First-principles data

With Boltzmann equation in r2SCAN+U, we obtain for Dy2NiMnO6 [P21/c, no. 14] a share of the lattice thermal conductivity that is tunnelling between modes in r2SCAN+U at 300 K of 4.94 %, a ratio of the best direction's lattice thermal conductivity to the worst's at 300 K by the Boltzmann equation in r2SCAN+U of 1.13 and a mean width of the phonons, as a share of their frequency, in r2SCAN+U at 300 K of 1.7 %.